{"compound": "Pd on Pd(100) at +2% strain, at 350 K and 0.02 ML/s", "method": "PBE", "intralayer diffusion barrier [eV]": 0.750, "barrier for diffusion down a step [eV]": 0.844}
{"compound": "Au on the Pd(100) seed (0.05 ML/s deposition at 342 K)", "method": "VASP (PBE)", "intralayer diffusion barrier [eV]": 0.601, "barrier for diffusion down a step [eV]": 0.497, "log10 of the island density in cm⁻²": 12.53, "bare seed fraction at 1 ML [%]": 2.55, "fraction of atoms that exchange places with seed atoms [%]": 0.0}
{"compound": "Rh on Rh(100), at 750 K and 10 ML/s", "method": "PBE", "intralayer diffusion barrier [eV]": 0.912, "barrier for diffusion down a step [eV]": 1.21}